| crystal | case | method | remark | result |
|---|---|---|---|---|
| cubic GaAs | O–Si complex (O<sub>As</sub>–Si<sub>Ga</sub>), charge 0, Cs symmetry, local vibrational mode: the 4th highest of 4 | r²SCAN | - | angular deviation from ⟨111⟩ of the motion of the silicon atom in the defect 6 degrees |
| zinc-blende InP | Be–vacancy complex (Be<sub>In</sub>–V<sub>P</sub>), charge 0, Cs symmetry, local vibrational mode: the 4th highest of 9 | r²SCAN | may lie within the host's longitudinal optical band | angular deviation from ⟨111⟩ of the motion of the beryllium atom in the defect 1 degrees |